Compound, Space group, System, Theory, Remark, CBM effective mass [m0]
monoclinic AlSc3O6, Cm, -, DFT (PBE), -, 1.64
monoclinic ScNbO4, P21, -, DFT (PBEsol), doubtful, 2.69
hexagonal HgZn2Te3, P63mc, -, r2SCAN meta-GGA, -, 0.07
triclinic In2GaAl3P2N4, P1, -, rev-vdW-DF2, -, 0.16
rhombohedral ordered CdS0.5Se0.5, R3m, +1% biaxial strain in the (0001) plane, DFT (PBEsol), -, 0.07
HfZrSn4S12, -, "sheet, +1% uniaxial strain along a shortest lattice vector", DFT (PBE), -, 0.67
SnGe5N8, R-3m, -2.4% biaxial strain in the (11-20) plane, DFT (PBEsol), -, 0.29
monoclinic K2SbNbO6, Pm, +3% shear strain between [100] and [010], r2SCAN meta-GGA, -, 0.27
rhombohedral ScInY2O6, R3, -, DFT (PBEsol), -, 0.47
KScO2, I41/amd, -, DFT-LDA, -, 0.79
Al4P2AsSb, R3m, -, DFT (PBE), -, 0.35
tetragonal ordered Na2S0.5Se0.5, P4/mmm, -, r²SCAN+D3(BJ), -, 0.29
tetragonal Pb2SnZrO6, P4/mmm, -, DFT (PBE), -, 0.31
Mg2Zn3O5, I-4m2, -0.75% uniaxial strain along [001], DFT (PBEsol), doubtful: the differences between the cells may be largely numerical noise or rounding, 0.24
Ga3AlP4, R3m, -1.2% biaxial strain in the (0001) plane, DFT (PBE), -, 0.41
trigonal ordered WSe1.25Te0.75, P3m1, "-1.5% uniaxial strain along [1-100], other dimensions held", r²SCAN+rVV10, doubtful, 0.42
Li4PbN2, I41/amd, -, PBE+D3(BJ), doubtful: the gap is so narrow that the bands may be inverted, 0.16
tetragonal Bi2ScAlO6, P4/mmm, at 1.5 GPa, DFT (PBEsol), -, 0.16
rhombohedral Ag2TaNbO6, R3, -, DFT (PBEsol), -, 0.60
rhombohedral InGaSSe, R3m, -1.5% uniaxial strain along [11-20], r²SCAN+D3(BJ), -, 0.16
orthorhombic Sb2SSeI2, Pmn21, -1.2% uniaxial strain along [010], PBE+D4, -, 0.32
tetragonal ordered Sn0.5Si0.5O2, I41md, +1.2% biaxial strain in the (001) plane, DFT (PBEsol), -, 0.27
trigonal SnZn5S6, P3m1, -, revPBE, -, 0.95
PbFCl-type ZrOS, -, -, DFT-LDA, -, 0.42
rhombohedral CuAsF4, R-3m, -, DFT-LDA, -, 1.06
orthorhombic In5Al2PAs6, Imm2, -, DFT (PBEsol), doubtful: the gap is so narrow that the bands may be inverted, 0.02
YIn4N5, I4/m, on the lattice of YSc4N5, DFT (PBE), -, 0.14
rhombohedral Ga5ScN6, R3, -, DFT-LDA, -, 0.22
monoclinic Al8Te2Se3S3, Cm, -, rev-vdW-DF2, -, 0.45
Mg4Zn3O7, Cm, -1.5% uniaxial strain along [001], DFT-LDA, -, 0.29
rhombohedral KNbO3, -, -, DFT (PBEsol), -, 0.89
trigonal Na2BaMgPNO8, P3, +3.6% uniaxial strain along [11-20], GLLB-SC, -, 0.85